First-principles data

## pre-reaction complex of the gas-phase protolysis ZrF4 + (CH3)2NNH2 → Zr(CH3N(CH3)NH)F3 + HF, spin multiplicity 1
r²SCAN-D4//ωB97X-D3(BJ) results
remark: not checked against measurements
relative enthalpy at 298 K (vs. separated reactants): -105.3 kJ/mol

## the reactant complex of the gas-phase abstraction MoI4 + SiCl3 → MoI3 + SiCl3I, quartet
r²SCAN-D4//ωB97X-D3(BJ) results
remark: not checked against measurements
relative enthalpy at 298 K (vs. separated reactants): -44.3 kJ/mol

## reactant complex of the gas-phase protolysis Sc(Me-amd)3 + CH3OH → Sc(Me-amd)2(CH3O) + HMe-amd, singlet; HMe-amd: N,N'-dimethylacetamidine, Me-amd: N,N'-dimethylacetamidinate
PW6B95-D3(BJ)//ωB97X-D3(BJ) results
remark: not checked against measurements
relative enthalpy at 298 K (vs. separated reactants): -50.0 kJ/mol

## encounter complex in the gas-phase protolytic reaction of WO(NH<sub>2</sub>)<sub>3</sub>F with NH<sub>3</sub> yielding WO(NH<sub>2</sub>)<sub>4</sub> and HF, singlet
r²SCAN-D4//ωB97X-D3(BJ) results
remark: not checked against measurements
relative enthalpy at 298 K (vs. separated reactants): -27.4 kJ/mol

## encounter complex in the gas-phase protolytic reaction of Ta(OH)<sub>2</sub>I<sub>3</sub> with H<sub>2</sub>O yielding Ta(OH)<sub>3</sub>I<sub>2</sub> and HI, singlet
PBE0-D3(BJ)//ωB97X-D3(BJ) results
remark: not checked against measurements
relative enthalpy at 298 K (vs. separated reactants): -60.1 kJ/mol

## encounter complex in the gas-phase protolytic reaction of Si(CH<sub>3</sub>)(OH)<sub>3</sub> with H<sub>2</sub>O yielding Si(OH)<sub>4</sub> and CH<sub>4</sub>, singlet
PBE0-D3(BJ)//ωB97X-D3(BJ) results
remark: not checked against measurements
relative enthalpy at 298 K (vs. separated reactants): -32.3 kJ/mol

## intermediate of the gas-phase ligand exchange Co(Me-amd)2 + AlCl3 → Co(Me-amd)Cl + Al(Me-amd)Cl2, quartet, with both the old and the new bonds; Me-amd: N,N'-dimethylacetamidinate
r²SCAN-D4//ωB97X-D3(BJ) results
remark: not checked against measurements
relative enthalpy at 298 K (vs. separated reactants): -231.0 kJ/mol

## reactant complex of the gas-phase abstraction Ru(CH2CHCH2)2(cod) + CH3 → Ru(cyclo[CH2CH2CHCHCH2CHCHCH])(CH2CHCH2)2 + CH4, doublet; cod: 1,5-cyclooctadiene
PBE0-D3(BJ)//ωB97X-D3(BJ) results
remark: not checked against measurements
relative enthalpy at 298 K (vs. separated reactants): -3.7 kJ/mol